First-principles data

[r²SCAN+rVV10] CuAgN2C2O2 in C2/m, monoclinic (remark: doubtful: it includes the strain energy of another functional's geometry): energy of mixing from AgNCO and CuNCO in the Cmcm structure = -7.609 meV/atom